crystal & symmetry & theory & spectral reflectance R(λ) at 450 nm [%] & spectral reflectance R(λ) at 550 nm [%] & spectral reflectance R(λ) at 633 nm [%] & spectral reflectance R(λ) at 650 nm [%] \\
\hline
CaRhSi & P2$_{1}$/c & DFT-r2SCAN & 49 & 45 & 51 & 51 \\
Mg6IrAu5 & Cmmm & DFT-r2SCAN & 74 & 76 & 78 & 78 \\
HfMoAs$_{4}$ & Cm & DFT-r2SCAN & 49 & 50 & 51 & 51 \\
Y2Sc2BCl5 & C2/m & DFT-r2SCAN & 22 & 27 & 32 & 32 \\
PdAg$_{2}$Zn$_{5}$ & I4/mmm & DFT-r2SCAN & 60 & 65 & 69 & 71 \\
Ca3Au4Ge4 & Immm & DFT-r2SCAN & 43 & 40 & 41 & 42 \\
HfRuSn & P-62m & DFT-r2SCAN & 51 & 53 & 49 & 49 \\
La$_{4}$Cu$_{2}$In$_{5}$ & P2/m & DFT-r2SCAN & 49 & 56 & 61 & 61 \\